Simulation summary

We ran DFT-LDA on MgCd4Se2Te3 (I-4m2, no. 119) (-0.75% strain applied along the [110] axis) and found that its hole effective mass mh* harmonically averaged over directions is 0.193 m0, its E(ε) − E(0) is 0.149 meV atom⁻¹ and its tension-positive uniaxial stress is -0.205 GPa.

When LiCa2LaTi4O12 (I4/mmm, no. 139) is calculated with DFT-LDA (remark: doubtful), the hole effective mass mh* harmonically averaged over directions is 2.084 m0.

We ran DFT (PBEsol) on SiGeN2O (P21) (+1% biaxial strain in the (100) plane) (remark: doubtful) and found that its hole effective mass mh* harmonically averaged over directions is 5.939 m0.

When Ge3Hf3N8 (P-6) is calculated with DFT (PBE), the hole effective mass mh* harmonically averaged over directions is 1.333 m0.

When NaLiV2O4 (P-3m1, no. 164) is calculated with DFT (PBE), the hole effective mass mh* harmonically averaged over directions is 0.944 m0, the modulus of rigidity (Hill average) is 113.0 GPa, the isotropic Young's modulus in the Voigt–Reuss–Hill (VRH) scheme is 274.8 GPa, the C11 is 382.7 GPa and the C12 is 107.6 GPa.

When rutile tin dioxide is calculated with DFT (PBEsol), the hole effective mass mh* harmonically averaged over directions is 1.514 m0.

We ran DFT (PBEsol) on ScInTiSiO7 (P1, no. 1) (at the lattice parameters of ScInGeSiO7) and found that its hole effective mass mh* harmonically averaged over directions is 1.732 m0.

When TiSn2Si3O12 (P2) (+1% biaxial strain in the (100) plane) is calculated with DFT (PBEsol) (remark: doubtful), the hole effective mass mh* harmonically averaged over directions is 5.916 m0.